Computed values

When an H atom (neighbours Ga at 1.52 Å (which has 3 O); nearest O at 2.15 and 2.50 Å) at an O vacancy holding one H (charge -1; as H on metal; the missing O was bonded to 2 In and 2 Ga; nearest metals In at 1.5 Å, Zn at 1.7 Å, In at 2.3 Å, Ga at 2.8 Å and Ga at 3.7 Å) in amorphous In-Ga-Zn-O (In:Ga:Zn = 4:2:3) is calculated with LAK on r2SCAN geometries (remark: such values missed their lab check, which had only other elements; a learned potential made the glass; metals trap two of the electrons, and in HSE06 such forms are almost never as stable as charge +1), the ²H quadrupole coupling constant C_Q is 0.090 MHz and the quadrupolar asymmetry parameter η_Q is 0.01.
We ran r2SCAN meta-GGA on an H atom (neighbours Ga at 1.62 Å (which has 5 O), In at 1.81 Å (4 O); nearest O at 2.25 and 2.32 Å) at an O vacancy holding one H (charge -1; as H on metal; the missing O was bonded to 3 In and 1 Ga; nearest metals In at 1.6 Å, In at 1.8 Å, In at 2.2 Å, Zn at 3.5 Å and Ga at 3.6 Å) in non-crystalline InGaZnO₄ (remark: such values missed their lab check, which had only other elements; a learned potential made the glass; metals trap two of the electrons, and in HSE06 such forms are almost never as stable as charge +1) and found that its ²H quadrupole coupling constant C_Q is 0.102 MHz and its quadrupolar asymmetry parameter η_Q is 0.14.
We ran r2SCAN meta-GGA on an H atom (neighbours Ga at 1.58 Å (which has 3 O); nearest O at 2.54 and 2.62 Å) at interstitial H (charge -1; as H on metal; nearest metals Ga at 1.6 Å, Ga at 2.5 Å, Zn at 2.8 Å, Zn at 2.9 Å and Zn at 3.4 Å) in amorphous In-Ga-Zn oxide (In:Ga:Zn = 1:3:2) (remark: such values missed their lab check, which had only other elements; a learned potential made the glass; usually not the lowest form at this charge; includes a lasting rearrangement of the glass) and found that its ²H quadrupole coupling constant C_Q is 0.068 MHz and its quadrupolar asymmetry parameter η_Q is 0.08.
We ran HSE06 on r2SCAN geometries on an H atom (neighbours Zn at 1.65 Å (which has 3 O), Zn at 1.65 Å (3 O); nearest O at 2.65 and 3.00 Å) at an O vacancy holding one H (charge -1; as H on metal; the missing O was bonded to 1 Ga and 2 Zn; nearest metals Zn at 2.0 Å, Zn at 2.0 Å, Ga at 2.1 Å, In at 2.6 Å and Ga at 3.3 Å) in amorphous In-Ga-Zn oxide (In:Ga:Zn = 5:1:3) (remark: such values missed their lab check, which had only other elements; a learned potential made the glass; metals trap two of the electrons, and in HSE06 such forms are almost never as stable as charge +1) and found that its ²H quadrupole coupling constant C_Q is 0.089 MHz and its quadrupolar asymmetry parameter η_Q is 0.14.
We ran LAK on r2SCAN geometries on an H atom (neighbours Ga at 1.66 Å (which has 4 O), Zn at 1.81 Å (4 O); nearest O at 2.34 and 2.38 Å) at interstitial H (charge -1; as H on metal; nearest metals Ga at 1.7 Å, Zn at 1.8 Å, Zn at 2.7 Å, Ga at 3.0 Å and Ga at 3.1 Å) in amorphous In-Ga-Zn-O (In:Ga:Zn = 2:2:1) (remark: such values missed their lab check, which had only other elements; a learned potential made the glass; usually not the lowest form at this charge) and found that its ²H quadrupole coupling constant C_Q is 0.049 MHz and its quadrupolar asymmetry parameter η_Q is 0.57.
When an H atom (of a hydroxyl; nearest O at 0.997 and 1.67 Å; its O has Ga at 1.90 Å (which has 4 O), Ga at 1.93 Å (5 O)) at an O vacancy holding two H (charge +2; as one H on metal and a hydroxyl; the missing O was bonded to 1 In and 3 Ga; nearest metals Ga at 1.9 Å, Ga at 2.2 Å, Ga at 2.3 Å, In at 2.5 Å and Ga at 3.6 Å) in amorphous indium gallium oxide with an atomic In:Ga ratio of 1:5 is calculated with LAK on r2SCAN geometries (remark: such values missed their lab check, which had only other elements; a learned potential made the glass), the ²H quadrupole coupling constant C_Q is 0.196 MHz and the quadrupolar asymmetry parameter η_Q is 0.10.
When an H atom (neighbours Zn at 1.67 Å (which has 3 O), Zn at 1.74 Å (4 O); nearest O at 2.59 and 2.69 Å) at interstitial H (charge -1; as H on metal; nearest metals Zn at 1.7 Å, Zn at 1.7 Å, In at 2.8 Å, Ga at 3.0 Å and Zn at 3.4 Å) in amorphous In-Ga-Zn oxide (In:Ga:Zn = 1:1:4) is calculated with r2SCAN meta-GGA (remark: such values missed their lab check, which had only other elements; a learned potential made the glass; usually not the lowest form at this charge), the ²H quadrupole coupling constant C_Q is 0.051 MHz and the quadrupolar asymmetry parameter η_Q is 0.41.
We ran LAK on r2SCAN geometries on an H atom (neighbours Ga at 1.58 Å (which has 4 O); nearest O at 2.56 and 2.61 Å; H at 2.16 Å) at an O vacancy holding two H (charge 0; as two H on metals; the missing O was bonded to 2 Ga and 1 Zn; nearest metals Ga at 1.9 Å, Zn at 1.9 Å, Ga at 2.2 Å, Ga at 2.8 Å and In at 3.6 Å) in amorphous In-Ga-Zn-O (In:Ga:Zn = 2:1:1) (remark: such values missed their lab check, which had only other elements; a learned potential made the glass; includes a lasting rearrangement of the glass) and found that its ²H quadrupole coupling constant C_Q is 0.074 MHz and its quadrupolar asymmetry parameter η_Q is 0.10.
When an H atom (of a hydroxyl; nearest O at 0.995 and 1.71 Å; its O has In at 2.20 Å (which has 5 O), In at 2.21 Å (5 O), In at 2.62 Å (6 O)) at interstitial H (charge +1; as a hydroxyl; nearest metals In at 2.6 Å, In at 2.7 Å, In at 2.8 Å, In at 2.9 Å and In at 3.1 Å) in amorphous In2O3 is calculated with LAK on r2SCAN geometries (remark: such values missed their lab check, which had only other elements; a learned potential made the glass), the ²H quadrupole coupling constant C_Q is 0.205 MHz and the quadrupolar asymmetry parameter η_Q is 0.07.
When an H atom (of a hydroxyl; nearest O at 1.008 and 1.51 Å; its O has Ga at 1.90 Å (which has 3 O), Zn at 1.96 Å (4 O)) at interstitial H (charge -1; as a hydroxyl; nearest metals Ga at 2.2 Å, Ga at 2.4 Å, Zn at 2.4 Å, Zn at 2.6 Å and Zn at 2.7 Å) in amorphous gallium zinc oxide with an atomic Ga:Zn ratio of 1:1 is calculated with HSE06 on r2SCAN geometries (remark: such values missed their lab check, which had only other elements; a learned potential made the glass; metals trap two of the electrons, and in HSE06 such forms are almost never as stable as charge +1; includes a lasting rearrangement of the glass), the ²H quadrupole coupling constant C_Q is 0.177 MHz and the quadrupolar asymmetry parameter η_Q is 0.07.
When an H atom (of a hydroxyl; nearest O at 0.993 and 1.82 Å; its O has In at 2.21 Å (which has 6 O), In at 2.32 Å (6 O), In at 2.34 Å (5 O)) at interstitial H (charge +1; as a hydroxyl; nearest metals In at 2.5 Å, Ga at 2.7 Å, In at 2.7 Å, In at 2.9 Å and Ga at 2.9 Å) in amorphous In-Ga-Zn-O (In:Ga:Zn = 2:1:2) is calculated with LAK on r2SCAN geometries (remark: such values missed their lab check, which had only other elements; a learned potential made the glass), the ²H quadrupole coupling constant C_Q is 0.215 MHz and the quadrupolar asymmetry parameter η_Q is 0.05.
When an H atom (neighbours In at 1.73 Å (which has 4 O), Zn at 1.88 Å (3 O); nearest O at 2.44 and 2.50 Å) at an O vacancy holding two H (charge 0; as two H on metals; the missing O was bonded to 1 In and 3 Zn; nearest metals Zn at 1.8 Å, In at 2.1 Å, Zn at 2.1 Å, Zn at 2.6 Å and Zn at 3.5 Å) in amorphous In-Ga-Zn oxide (In:Ga:Zn = 1:1:2) is calculated with LAK on r2SCAN geometries (remark: such values missed their lab check, which had only other elements; a learned potential made the glass), the ²H quadrupole coupling constant C_Q is 0.063 MHz and the quadrupolar asymmetry parameter η_Q is 0.34.
When an H atom (neighbours Zn at 1.63 Å (which has 3 O), Zn at 1.69 Å (3 O); nearest O at 2.29 and 2.58 Å) at an O vacancy holding one H (charge -1; as H on metal; the missing O was bonded to 4 Zn; nearest metals Zn at 1.6 Å, Zn at 1.8 Å, Zn at 1.9 Å, Zn at 2.1 Å and Zn at 2.9 Å) in amorphous gallium zinc oxide with an atomic Ga:Zn ratio of 1:2 is calculated with HSE06 on r2SCAN geometries (remark: such values missed their lab check, which had only other elements; a learned potential made the glass; it may ionize in a larger cell; metals trap two of the electrons, and in HSE06 such forms are almost never as stable as charge +1), the ²H quadrupole coupling constant C_Q is -0.052 MHz and the quadrupolar asymmetry parameter η_Q is 0.76.
We ran r2SCAN meta-GGA on an H atom (of a hydroxyl; nearest O at 0.966 and 2.52 Å; its O has In at 2.21 Å (which has 5 O), In at 2.26 Å (6 O), In at 2.37 Å (6 O)) at interstitial H (charge +1; as a hydroxyl; nearest metals Ga at 2.7 Å, In at 2.8 Å, In at 2.8 Å, In at 2.8 Å and Zn at 2.9 Å) in amorphous In-Ga-Zn oxide (In:Ga:Zn = 3:1:2) (remark: such values missed their lab check, which had only other elements; a learned potential made the glass; includes a lasting rearrangement of the glass) and found that its ²H quadrupole coupling constant C_Q is 0.305 MHz and its quadrupolar asymmetry parameter η_Q is 0.01.
We ran HSE06 on r2SCAN geometries on an H atom (neighbours Zn at 1.70 Å (which has 3 O), In at 1.98 Å (4 O); nearest O at 2.54 and 2.55 Å) at an O vacancy holding one H (charge +1; as H on metal; the missing O was bonded to 1 In and 4 Zn; nearest metals Zn at 1.8 Å, Zn at 2.2 Å, In at 2.2 Å, Zn at 2.6 Å and Zn at 2.7 Å) in amorphous indium zinc oxide with an atomic In:Zn ratio of 1:5 (remark: such values missed their lab check, which had only other elements; a learned potential made the glass) and found that its ²H quadrupole coupling constant C_Q is 0.062 MHz and its quadrupolar asymmetry parameter η_Q is 0.12.
We ran LAK on r2SCAN geometries on an H atom (neighbours Ga at 1.59 Å (which has 3 O), Ga at 1.99 Å (5 O); nearest O at 2.46 and 2.62 Å) at an O vacancy holding one H (charge +1; as H on metal; the missing O was bonded to 3 Ga; nearest metals Ga at 1.8 Å, Ga at 2.0 Å, Ga at 2.1 Å, Ga at 2.8 Å and Ga at 3.4 Å) in amorphous In-Ga-Zn oxide (In:Ga:Zn = 1:4:1) (remark: such values missed their lab check, which had only other elements; a learned potential made the glass) and found that its ²H quadrupole coupling constant C_Q is 0.087 MHz and its quadrupolar asymmetry parameter η_Q is 0.18.
We ran HSE06 on r2SCAN geometries on an H atom (neighbours Ga at 1.69 Å (which has 4 O), In at 2.03 Å (5 O); nearest O at 2.48 and 2.48 Å) at interstitial H (charge -1; as H on metal; nearest metals Ga at 1.7 Å, In at 2.0 Å, In at 2.7 Å, Ga at 3.0 Å and In at 3.6 Å) in amorphous indium gallium oxide with an atomic In:Ga ratio of 1:1 (remark: such values missed their lab check, which had only other elements; a learned potential made the glass; usually not the lowest form at this charge) and found that its ²H quadrupole coupling constant C_Q is 0.074 MHz and its quadrupolar asymmetry parameter η_Q is 0.16.
When an H atom (neighbours In at 1.73 Å (which has 5 O); nearest O at 2.32 and 2.42 Å) at interstitial H (charge -1; as H on metal; nearest metals In at 1.7 Å, Ga at 2.6 Å, Zn at 2.7 Å, Ga at 2.8 Å and Zn at 3.1 Å) in amorphous In-Ga-Zn oxide (In:Ga:Zn = 2:1:3) is calculated with HSE06 on r2SCAN geometries (remark: such values missed their lab check, which had only other elements; a learned potential made the glass; usually not the lowest form at this charge; includes a lasting rearrangement of the glass), the ²H quadrupole coupling constant C_Q is 0.060 MHz and the quadrupolar asymmetry parameter η_Q is 0.10.
We ran r2SCAN meta-GGA on an H atom (neighbours Ga at 1.72 Å (which has 4 O), Ga at 1.78 Å (4 O); nearest O at 2.48 and 2.53 Å) at an O vacancy holding one H (charge -1; as H on metal; the missing O was bonded to 3 Ga; nearest metals Ga at 1.8 Å, Ga at 1.9 Å, Ga at 2.4 Å, Ga at 3.3 Å and Ga at 3.6 Å) in non-crystalline Ga₂O₃ (remark: such values missed their lab check, which had only other elements; a learned potential made the glass; metals trap two of the electrons, and in HSE06 such forms are almost never as stable as charge +1) and found that its ²H quadrupole coupling constant C_Q is 0.079 MHz and its quadrupolar asymmetry parameter η_Q is 0.04.
When an H atom (neighbours In at 1.82 Å (which has 6 O), In at 2.22 Å (5 O); nearest O at 2.64 and 2.72 Å) at an O vacancy holding one H (charge +1; as H on metal; the missing O was bonded to 2 In and 1 Ga; nearest metals In at 2.0 Å, In at 2.1 Å, Ga at 2.8 Å, In at 3.1 Å and Ga at 3.2 Å) in amorphous In-Ga oxide (In:Ga = 2:1) is calculated with HSE06 on r2SCAN geometries (remark: such values missed their lab check, which had only other elements; a learned potential made the glass; includes a lasting rearrangement of the glass), the ²H quadrupole coupling constant C_Q is 0.046 MHz and the quadrupolar asymmetry parameter η_Q is 0.39.
We ran r2SCAN meta-GGA on an H atom (neighbours Zn at 1.59 Å (which has 3 O), Ga at 1.79 Å (4 O); nearest O at 2.53 and 2.55 Å) at interstitial H (charge -1; as H on metal; nearest metals Zn at 1.6 Å, Ga at 1.8 Å, In at 3.1 Å, Ga at 3.2 Å and Ga at 3.2 Å) in amorphous In-Ga-Zn-O (In:Ga:Zn = 1:2:1) (remark: such values missed their lab check, which had only other elements; a learned potential made the glass; usually not the lowest form at this charge) and found that its ²H quadrupole coupling constant C_Q is 0.070 MHz and its quadrupolar asymmetry parameter η_Q is 0.39.
We ran r2SCAN meta-GGA on an H atom (of a hydroxyl; nearest O at 0.968 and 2.53 Å; its O has In at 2.12 Å (which has 6 O), In at 2.20 Å (5 O)) at an O vacancy holding two H (charge +2; as one H on metal and a hydroxyl; the missing O was bonded to 3 In; nearest metals In at 1.8 Å, In at 2.3 Å, In at 2.3 Å, In at 3.2 Å and In at 3.6 Å) in amorphous In-Ga-Zn oxide (In:Ga:Zn = 10:1:1) (remark: such values missed their lab check, which had only other elements; a learned potential made the glass) and found that its ²H quadrupole coupling constant C_Q is 0.295 MHz and its quadrupolar asymmetry parameter η_Q is 0.05.
When an H atom (neighbours Zn at 1.75 Å (which has 3 O), In at 1.93 Å (5 O); nearest O at 2.72 and 2.92 Å) at an O vacancy holding one H (charge +1; as H on metal; the missing O was bonded to 2 In and 2 Zn; nearest metals In at 2.1 Å, Zn at 2.2 Å, In at 2.5 Å, Zn at 2.7 Å and Zn at 2.7 Å) in amorphous In-Zn oxide (In:Zn = 1:3) is calculated with LAK on r2SCAN geometries (remark: such values missed their lab check, which had only other elements; a learned potential made the glass), the ²H quadrupole coupling constant C_Q is 0.042 MHz and the quadrupolar asymmetry parameter η_Q is 0.59.
When an H atom (of a hydroxyl; nearest O at 0.991 and 1.77 Å; its O has In at 2.19 Å (which has 6 O), Zn at 2.24 Å (4 O), In at 2.27 Å (6 O)) at interstitial H (charge -1; as a hydroxyl; nearest metals Zn at 2.1 Å, In at 2.5 Å, In at 2.5 Å, In at 2.6 Å and In at 3.2 Å) in amorphous indium zinc oxide with an atomic In:Zn ratio of 5:1 is calculated with HSE06 on r2SCAN geometries (remark: such values missed their lab check, which had only other elements; a learned potential made the glass; it may ionize in a larger cell; metals trap two of the electrons, and in HSE06 such forms are almost never as stable as charge +1), the ²H quadrupole coupling constant C_Q is 0.219 MHz and the quadrupolar asymmetry parameter η_Q is 0.05.